With vdW-DF2, we obtain for the (010) face of lead sesquioxide (Pb2O3) (Cmcm, no. 63) (5.5-Å-thick slab) (remark: doubtful: it includes the strain energy of another functional's geometry) a surface formation energy of 0.72 J/m^2.
Calculations on the (110) face of cesium scandium indium fluoride (Cs2ScInF6) (Fm-3m, no. 225) (10.0-Å-thick slab) with DFT (PBE) yield an electron affinity χ of 2.28 eV.
Calculations on the (100) face of lanthanum nickel silicide (LaNi2Si2) (I4/mmm, no. 139) (4.1-Å-thick slab) with DFT (PBEsol) yield a surface formation energy of 1.61 J/m^2.
With r2SCAN meta-GGA, we obtain for InGaAsSb(11-20) (P3m1, no. 156) (4.3-Å-thick slab) an electron affinity χ of 3.77 eV.